Task: estimate the RPBE//rev-vdW-DF2 result for the NiSi(010) surface step SiF3(ad) → SiF2(ad) + F(ad) (Ni/Si-terminated, cell edges b < a < c).
Answer: transition-state energy relative to the adsorbed reactant 0.48 eV

Q: What does rev-vdW-DF2 give for the formation of TiBr2* and an adsorbed bromine atom from TiBr3* on silicon-terminated C49-type TiSi2(021) (Miller indices for a < c < b) (remark: this method missed its lab check; the surface itself rearranges)?
A: The transition-state energy relative to the adsorbed reactant is 0.49 eV.

Task: estimate the rev-vdW-DF2 result for Ta(CO)* → Ta* + CO* on the Si-terminated (10-12) surface of TaSi2 (remark: this method missed its lab check; the surface itself rearranges).
Answer: transition-state energy relative to the adsorbed reactant 1.26 eV

Task: estimate the RPBE//rev-vdW-DF2 result for OH* + * → H* + O* on Al-terminated θ-CuAl2(001), with * a surface site.
Answer: transition-state energy relative to the adsorbed reactant 0.79 eV